First-principles data

At the B3LYP-D4/C-PCM with no outer waters level, aqueous-phase [Sb(C6H5O7)(OH)3]− (octahedral, singlet, ligand bound by 1 alcohol O and 2 carboxyl O, protonated at carboxyl O; ligand, in any protonation state: citrate) shows a max. harmonic vib. freq. of 3758 1/cm. At the rev-vdW-DF2 level, a bilayer of GaSe-type GaInSe2 (Se-Ga-In-Se from the bottom) in AbbA BaaB stacking (stacking sequence read from the bottom up, capital letters denote anions) (remark: not checked against measurements) shows a valence-band maximum (VBM) vs. vacuum above the slab of -5.969 eV and a conduction band edge with respect to the vacuum level above the slab of -5.026 eV. At the rev-vdW-DF2 level, the reaction Al(CH3CH(CH2)CH3)3* → Al(CH3CH(CH2)CH3)2* + CH3CH(CH2)CH3* on Al/Cu-terminated η2-CuAl(001) (axes b < c < a) (remark: this method missed its lab check) shows a transition-state level on the energy profile, with the gas-phase reactant as zero of -1.36 eV. According to DD-PBE0 on HSE06 geometries, a Ga_Si-Zr_Si pair in α-quartz O2Si (0 charge state, S = 1/2, symmetry close to C1) (remark: HSE06, which gave the structure, may spread the hole too far) has a summed spin population Σρ(Ga) of -0.01 electrons, a summed spin population Σρ(O) of 1.01 electrons, a summed spin population Σρ(Si) of 0.00 electrons and a summed spin population Σρ(Zr) of -0.01 electrons. At the DFT (r2SCAN) level, an Au_Ge center in rutile GeO2 (most stable configuration of each charge state) (remark: not checked against measurements) shows a relaxation volume in charge state 0 of 10.2 Å³. At the rev-vdW-DF2 level, NH2 on TaSi2(10-12) with Si termination and an N precoverage of 7.9 per nm² (1.53 nm² of surface per periodic cell) (remark: the surface itself rearranges; the search may have missed a lower arrangement of the layer; may include a further rebuilding of the surface) shows a minimum adsorbate–surface N–Si distance of 1.82 Å and a d(N–H) in the adsorbate of 1.03 Å. According to rev-vdW-DF2//r²SCAN+rVV10, the reaction Al(PEt3)* + 3 F* → Al vacancy + AlF3(PEt3)(g) at a top Al atom (originally bonded to 5 F) on α-AlF3(01-12) at its fivefold-coordinated site (simulation cell with a 1.92 nm² cross-section parallel to the surface) (remark: not checked against measurements) has an etch product desorption energy of 4.94 eV. According to HSE06 on r²SCAN geometries, an O atom (bonded to 1 In and 3 Zn at 1.89 to 2.20 Å) in amorphous In-Zn-O with In:Zn = 1:2 (undefected host, quenched structure no. 4) (remark: such values missed their lab check; a learned potential made the glass; the sign means little, as η is near 1) has a ¹⁷O NMR quadrupolar coupling parameter C_Q of -1.24 MHz.